Computed values

When a (010)-oriented film of La2Pd2RhSn3Y (about 13 Å thick ({10-10} on the underlying hexagonal axes), with Lu for the outermost La) is calculated with r2SCAN, the electronic density of states near the Fermi level (within about 0.2 eV) is 0.527 states/eV per atom.
We ran HSE06 on C substituting for N (next to 1 Al and 3 Ga) in GaAlN2 in R3m (1 in 16) and found that its computed largest energy gap near the Fermi level is 2.911 eV and its computed energy gap between occupied and unoccupied states is 0.000 eV.
When the (110) surface of Zr4Zn3Al in P4/mmm (4.3 Å film) is calculated with optPBE-vdW, the work function Φ is 3.7 eV.
When monoclinic Cs2Pb2STe2 in C2/m, #12 is calculated with HSE06, the computed largest energy gap near the Fermi level is 1.338 eV and the computed energy gap between occupied and unoccupied states is 1.338 eV.
We ran PBEsol on the (11-20) surface of hexagonal N4Nb3Zr in P-6m2, #187 (4.5 Å film) and found that its surface energy γ is 2.8 J/m².
We ran PBEsol on the (11-20) surface of hexagonal Gd2O3 (5.6 Å film) and found that its mean distance to the closest neighbouring atom is 2.201 angstrom, its separation of the film's two opposite outermost atomic planes is 3.927 angstrom and its shortest nearest-neighbor distance is 2.117 angstrom.
When the (110) surface of cubic BiFr3 in Fm-3m, #225 (13.3 Å film) is calculated with HSE06 (remark: doubtful: this k-mesh is coarse for a metal), the conduction band minimum below the vacuum level is 2.1 eV.
We ran r²SCAN+D4 on a neutral Te-on-Ag antisite in Cs5AgO2Te in P4/mmm (36-atom cell, from the pure elements) and found that its E_f is -0.8 eV.
We ran HSE06 on a (110)-oriented film of Au8Pd (about 12 Å thick ({100} on the underlying cubic axes)) (remark: doubtful) and found that its electronic density of states near the Fermi level (within about 0.2 eV) is 0.201 states/eV per atom.
When the (100) surface of tetragonal H2PdZr2 in I4/mmm, #139 (9.5 Å film) is calculated with HSE12s+SOC, the computed E_gap is 0.0 eV.
When monoclinic CdMg2S3TeZn in Pm, #6 is calculated with HSEsol, the computed E_gap is 2.4 eV.
We ran PBEsol on monoclinic Ba2SSe3Si in P21, #4 (remark: doubtful) and found that its CBM effective mass is 0.52 m_e.